| Compound | Symmetry | Case | Method | Maximum host-atom displacement Δr_max [angstrom] |
|---|---|---|---|---|
| Mg3ZnO4 | Imm2 | neutral Cu interstitial, 32-atom cell | DFT-r2SCAN | 0.179 |
| V3GaN | Cmcm | neutral V vacancy (site 2 of 2), 30-atom cell | DFT-r2SCAN | 0.193 |
| Hf2CrIn | P4/mmm | O_i[0] center, supercell size: 32 atoms | DFT-r2SCAN | 0.484 |
| Sr3MnN3 | Cmcm | neutral N interstitial, 28-atom cell | DFT-r2SCAN | 0.437 |